Calculated properties

compound  system  functional  remark  energy required to break the bond at T = 0 K [eV]
gas-phase dissociation SbH(tBu)2 → SbH(tBu) + tBu  -  r2SCAN-D4//ωB97X-D3(BJ)  not checked against measurements  1.72
gas-phase dissociation Cr(CO)5(SMe2) → Cr(CO)5 + Me2S  -  B2GP-PLYP-D3(BJ)//ωB97X-D3(BJ)  not checked against measurements  1.76
the gas-phase dissociation HfCl3(NSi2H6) → HfCl2(NSi2H6) + Cl  -  CCSD(T)//ωB97X-D3(BJ)  not checked against measurements  5.27
gas-phase dissociation Ta(NEt)Br3 → Ta(NEt)Br2 + Br  -  CCSD(T)//ωB97X-D3(BJ)  not checked against measurements  4.21
the gas-phase dissociation Zr(OMe)4(PH3) → Zr(OMe)3(PH3) + OCH3  -  ωB97M-V//ωB97X-D3(BJ)  not checked against measurements  4.76
the gas-phase dissociation Pd(OH)(Me-amd) → Pd(Me-amd) + OH  Me-amd: N,N'-dimethylacetamidinato  B2GP-PLYP-D3(BJ)//ωB97X-D3(BJ)  not checked against measurements  3.05
gas-phase dissociation NbF4(OiPr) → NbF3(OiPr) + F  -  r2SCAN-D4//ωB97X-D3(BJ)  not checked against measurements  5.58
gas-phase dissociation Mo(vtms)(CO)5 → Mo(vtms)(CO)4 + CO  vtms: vinyltrimethylsilane  r2SCAN-D4//ωB97X-D3(BJ)  not checked against measurements; a structure keeps a stray imaginary mode  1.40
gas-phase dissociation MoCl5(OSiMe3) → MoCl5 + OSiMe3  -  r2SCAN-D4//ωB97X-D3(BJ)  not checked against measurements  2.76
gas-phase dissociation P(SMe)3 → P(SMe)2 + SMe  -  ωB97M-V//ωB97X-D3(BJ)  not checked against measurements  2.62
gas-phase dissociation AlCl3(thf) → AlCl3 + THF  thf: tetrahydrofuran  CCSD(T)//ωB97X-D3(BJ)  not checked against measurements  1.62
gas-phase dissociation BMe2(Me-amd) → BMe2 + Me-amd  Me-amd: N,N'-dimethylacetamidinato  CCSD(T)//ωB97X-D3(BJ)  not checked against measurements  5.16
the gas-phase dissociation BBr3(NHMe2) → BBr2(NHMe2) + Br  -  ωB97M-V//ωB97X-D3(BJ)  not checked against measurements  4.17
the gas-phase dissociation Y(iPr)Cl2 → Y(iPr)Cl + Cl  -  CCSD(T)//ωB97X-D3(BJ)  not checked against measurements  5.39
gas-phase dissociation InMe2(iPr-amd) → InMe2 + iPr-amd  iPr-amd: N,N'-diisopropylacetamidinato  ωB97M-V//ωB97X-D3(BJ)  not checked against measurements  3.77
gas-phase dissociation IrCp(NCMe) → Ir(NCMe) + Cp  NCMe: acetonitrile  B2GP-PLYP-D3(BJ)//ωB97X-D3(BJ)  not checked against measurements  4.99